1. MnNb4O12 (#1): r²SCAN+U shortest Nb–O bond length 1.78 Å, shortest Mn–O bond length 1.84 Å
2. CoCr(BO3)2 (#148): r²SCAN+U splitting between the top valence band and the next same-spin band 0.18 eV